Calculated properties

## AlIn2As3(010) slab (space group No. 9), 6.4 Å thin film
GGA-PBEsol results
ionization energy: 5.0 eV

## monoclinic ZrO2(010) slab, 5.2 Å thin film
PBE0@PBE results
ionization energy: 5.3 eV

## Ga2PAs(110) slab (space group No. 26), 10.3 Å thin film
PW91 results
ionization energy: 5.1 eV

## ThTe2I2 (space group No. 12), freestanding sheet, 3 ML
r2SCAN+D3(BJ) results
ionization energy: 5.6 eV